Computed values

With a learned potential (on structures that it relaxed and DFT didn't), we obtain for Na4Al3Si3O12(O2) (space group C2, No. 5) (ion: Na, by: vacancy, directions: 1) an E_m for Na vacancy migration (ML potential) of 0.59 eV.